Calculated properties

[SCAN] cubic Laves phase MgCu₂, neutral Cu vacancy, 24-atom cell, Cu-rich (remark: doubtful: it includes the strain energy of another functional's geometry): defect formation enthalpy ΔHf = 1.33 eV
[DFT (LDA)] ordered In₀.₅Al₀.₅Sb (P4̄m2, #115), neutral Al vacancy, 32-atom cell, from the pure elements: defect formation enthalpy ΔHf = 1.90 eV